Calculated properties

Formula	System	Theory	Remark	Arrhenius activation energy of desorption of the gaseous product (250 °C) [eV]	Log10 of the prefactor of desorption of the gaseous product in s⁻¹ (250 °C)	Log10 of the rate constant of desorption of the gaseous product in s⁻¹ (250 °C)
amorphous SiO2 with 4.1 OH per 100 Å² of surface	reaction [C2H3O2]* + Mo(CO)6 → [C2H3O2]Mo(CO)5* + CO at a full inhibitor layer of acetic acid (bound by AcOH + OH* → C2H3O2* + H2O; 3.4 per nm²), at a gas pressure of 10 Pa, in a 1.45 nm² simulation cell	transition-state theory on r2SCAN+rVV10	not checked against measurements; one patch of a glass that a learned potential made; the slab has a lower form; with estimated vibrations	0.11	13.5	12.5